Calculated properties

F-substituted a-HfO2 (initially bare, 2.5 O nm⁻² replaced, 2 F for each), surface unit cell of 1.20 nm² / r²SCAN+rVV10 (remark: a rebuilt layer, which a real surface needn't reach; one patch of a glass that a learned potential made) / Q_Bader (mean) of added F bound to 2 Hf -0.77 e / average F–Hf bond length of added F bonded to 2 Hf 2.172 angstrom